| crystal | symmetry | case | functional | result |
|---|---|---|---|---|
| CdMgRb$_2$F$_6$ | No. 225 | (001) in-plane biaxial strain of +0.75% | r²SCAN | strain energy E$_s$ 0.749 meV atom⁻¹; mean biaxial stress (tension positive) 1.046 GPa |
| ordered AlP$_{0.5}$As$_{0.5}$ | No. 115 | -2.4% uniaxial strain parallel to [001] | PBEsol on HSE06 bands with spin–orbit coupling | isotropic average of the electron mobility at T = 300 K 649.6 cm²/Vs; electron mobility along the stress direction at 300 K 842.6 cm²/Vs; hole mobility μ$_h$ at 300 K (averaged over directions) 231.9 cm²/Vs; mean transverse hole mobility μ$_h$ (⊥ loading axis, T = 300 K) 203.9 cm²/Vs |